| Formula | System | Method | Remark | Result |
|---|---|---|---|---|
| In-Ga-Zn oxide (amorphous, 2:3:1 metal atomic ratio) | O atom (bonded to 1 In, 2 Ga and 1 Zn; 3.92 Å from the defect) at interstitial H (charge -1; as a hydroxyl; nearest metals Zn at 2.2 Å, In at 2.4 Å, In at 2.6 Å, In at 2.8 Å and Ga at 3.3 Å) | HSE06 on r2SCAN geometries | such values missed their lab check; a learned potential made the glass; metals trap two of the electrons, and in HSE06 such forms are almost never as stable as charge +1 | ¹⁷O quadrupolar coupling constant C_Q 2.56 MHz |
| amorphous indium gallium oxide with an atomic In:Ga ratio of 1:5 | O atom (bonded to 1 In and 2 Ga at 1.84 to 2.14 Å), pristine, quenched model 8 | r2SCAN with semicore states | such values missed their lab check; a learned potential made the glass | ¹⁷O quadrupolar coupling constant C_Q 5.35 MHz |
| amorphous indium zinc oxide with an atomic In:Zn ratio of 1:2 | O atom (bonded to 5 Zn; to 4 Zn without the defect; 2.93 Å from the defect) at an O vacancy holding one H (charge +1; as H on metal; the missing O was bonded to 5 Zn; nearest metals Zn at 1.9 Å, Zn at 2.0 Å, Zn at 2.1 Å, Zn at 2.4 Å and Zn at 2.5 Å) | r2SCAN | such values missed their lab check; a learned potential made the glass | ¹⁷O quadrupolar coupling constant C_Q 2.70 MHz; η (EFG) 0.73 |
| amorphous gallium zinc oxide with an atomic Ga:Zn ratio of 5:1 | O atom (bonded to 3 Ga at 1.85 to 2.06 Å) (the higher in coupling of 2 such), pristine, quenched model 6 | r2SCAN with semicore states | such values missed their lab check; a learned potential made the glass | ¹⁷O quadrupolar coupling constant C_Q 5.96 MHz |
| In-Ga-Zn oxide (amorphous, 1:3:2 metal atomic ratio) | O atom (bonded to 1 In and 2 Ga at 1.82 to 2.15 Å), pristine, quenched model 6 | r2SCAN with semicore states | such values missed their lab check; a learned potential made the glass | ¹⁷O quadrupolar coupling constant C_Q 4.24 MHz |
| In-Ga-Zn oxide (amorphous, 3:2:1 metal atomic ratio) | O atom (bonded to 1 In and 2 Ga; 2.92 Å from the defect) at an O vacancy (charge +2; the missing O was bonded to 1 In, 2 Ga and 1 Zn; nearest metals In at 2.3 Å, Ga at 2.3 Å, Ga at 2.4 Å, Zn at 2.9 Å and Ga at 3.0 Å) | r2SCAN | such values missed their lab check; a learned potential made the glass; the sign means little, as η is near 1 | ¹⁷O quadrupolar coupling constant C_Q -3.78 MHz; η (EFG) 1 |
| amorphous indium zinc oxide with an atomic In:Zn ratio of 1:3 | O atom (bonded to 4 Zn; 2.82 Å from the defect) at an O vacancy holding one H (charge -1; as H on metal; the missing O was bonded to 1 In and 3 Zn; nearest metals Zn at 1.9 Å, Zn at 2.0 Å, Zn at 2.1 Å, In at 2.2 Å and Zn at 3.1 Å) | HSE06 on r2SCAN geometries | such values missed their lab check; a learned potential made the glass; it may ionize in a larger cell; metals trap two of the electrons, and in HSE06 such forms are almost never as stable as charge +1 | ¹⁷O quadrupolar coupling constant C_Q 2.11 MHz |
| amorphous gallium zinc oxide with an atomic Ga:Zn ratio of 1:5 | O atom (neighbours Ga at 1.90 Å (which has 4 O), Ga at 2.02 Å (5 O), Zn at 2.06 Å (4 O), Zn at 2.12 Å (4 O); 3.36 Å from the defect) at an O vacancy (charge +2; the missing O was bonded to 1 Ga and 2 Zn; nearest metals Zn at 1.8 Å, Zn at 1.8 Å, Ga at 2.9 Å, Zn at 3.1 Å and Zn at 3.5 Å) | r2SCAN | such values missed their lab check; a learned potential made the glass | ¹⁷O quadrupolar coupling constant C_Q 3.16 MHz; η (EFG) 0.52 |
| amorphous gallium zinc oxide with an atomic Ga:Zn ratio of 1:1 | O atom (bonded to 2 Ga and 1 Zn; 3.11 Å from the defect) at an O vacancy (charge +2; the missing O was bonded to 2 Ga and 2 Zn; nearest metals Ga at 2.2 Å, Zn at 2.4 Å, Zn at 2.5 Å, Ga at 2.6 Å and Ga at 3.2 Å) | r2SCAN | such values missed their lab check; a learned potential made the glass | ¹⁷O quadrupolar coupling constant C_Q 5.06 MHz; η (EFG) 0.39 |
| In-Ga-Zn oxide (amorphous, 1:1:2 metal atomic ratio) | O atom (bonded to 1 Ga and 3 Zn; to 1 Ga and 2 Zn without the defect; 2.44 Å from the defect) at an O vacancy with one H 2.4 Å away (charge -1; as H on metal; the missing O was bonded to 1 In, 1 Ga and 2 Zn; the metals nearest to the vacant site are Zn at 1.5 Å, Zn at 1.6 Å, In at 2.0 Å, Ga at 3.0 Å and Ga at 3.6 Å) | LAK on r2SCAN geometries | such values missed their lab check; a learned potential made the glass; it may ionize in a larger cell; metals trap two of the electrons, and in HSE06 such forms are almost never as stable as charge +1; includes a lasting rearrangement of the glass | ¹⁷O quadrupolar coupling constant C_Q 2.59 MHz |
| InGaZnO₄ with an amorphous structure | O atom (bonded to 2 In, 1 Ga and 1 Zn; 2.88 Å from the defect) at an O vacancy with one H 2.3 Å away (charge -1; as H on metal; the missing O was bonded to 3 In and 1 Ga; the metals nearest to the vacant site are In at 1.9 Å, In at 1.9 Å, Ga at 2.1 Å, In at 2.6 Å and Ga at 3.6 Å) | r2SCAN | such values missed their lab check; a learned potential made the glass; it may ionize in a larger cell; metals trap two of the electrons, and in HSE06 such forms are almost never as stable as charge +1 | ¹⁷O quadrupolar coupling constant C_Q 3.31 MHz; η (EFG) 0.84 |
| Ga₂O₃ with an amorphous structure | O atom (bonded to 3 Ga; 2.77 Å from the defect) at an O vacancy (charge 0; the missing O was bonded to 3 Ga; nearest metals Ga at 1.5 Å, Ga at 1.6 Å, Ga at 2.1 Å, Ga at 3.2 Å and Ga at 3.4 Å) | HSE06 on r2SCAN geometries | such values missed their lab check; a learned potential made the glass | ¹⁷O quadrupolar coupling constant C_Q 4.99 MHz |